Crystal	Space group	System	Method	Enthalpy of formation [eV per atom]
Sn3Se7	No. 2	-	r2SCAN+rVV10	-0.38
YPSe3	No. 4	-	r2SCAN+rVV10	-1.08
RuSr2H6	No. 225	-	r²SCAN	-0.70
BiCdNa3O	No. 63	-	r2SCAN+rVV10	-0.82
AlCaSbO4	No. 62	-	r²SCAN	-2.65
GaMo3C2	No. 187	-	r²SCAN	-0.10
V3CN2	No. 194	-	r²SCAN	-1.05
FeNbO4	C2/m	-	r²SCAN	-2.39
Pt7Pd6CoFe4	No. 38	-	r²SCAN	-0.23
In2Co3P4	No. 6	-	r2SCAN+rVV10	-0.37
AlGaCu2S4	No. 82	-	r²SCAN	-0.84
Ag4HfBa	No. 10	without spin polarization	r²SCAN	-0.16